formula & symmetry & case & functional & remark & electronic DOS in a window of about ±0.4 eV centered on the Fermi energy [states/eV per atom] \\
\hline
Sr$_{2}$Cu$_{4}$SnGe$_{3}$ & P$\bar{4}$m2, No. 115 & neutral Sr vacancy, 30-atom host supercell & r²SCAN & - & 0.428 \\
ScHfSb & P4/nmm, No. 129 & - & r²SCAN+SOC & - & 0.747 \\
YHf2Zn6 & P6/mmm & neutral Zn-on-Hf antisite, 27-atom cell & DFT-LDA & doubtful: the average over energy may be far from the value at the Fermi level itself, and can even change the other way & 0.593 \\
LaRu2Ga3 & P6/mmm & neutral La vacancy, 36-atom cell & GGA-PBEsol & - & 0.775 \\
SrMgAu$_{2}$Ga$_{2}$ & P$\bar{3}$m1, No. 164 & Sn substituting for Mg, 1 out of 9 & r²SCAN+SOC & - & 0.356 \\
Ti$_{2}$TaNbN$_{4}$ & I4/mmm, No. 139 & S substituting for N (next to 1 Nb, 1 Ta and 4 Ti), 1 out of 20 & GGA-PBEsol & - & 0.432 \\
TiAl$_{12}$ & Im$\bar{3}$, No. 204 & - & GGA-PBEsol & - & 0.545 \\
InAlAs$_{2}$ & Amm2, No. 38 & neutral Al-on-As antisite (next to 1 Al, 1 As and 2 In), 48-atom host supercell & HSE & - & 0.242 \\